First-principles data

Q: What does DFT (r2SCAN) give for BaHgIn (P6_3/mmc)?
A: The mean atomic volume is 32.9 Å³/atom.

Q: What does r2SCAN+rVV10 give for KYTe2 (P6_3/mmc)?
A: The mean atomic volume is 35.1 Å³/atom.